[MACE-MPA-0 (machine-learned potential)] CrMoN2 (P3m1), P3m1 order with 19% unlike pairs: total energy with respect to the P3m1 configuration with 12% unlike-atom pairs = 5.039 meV per atom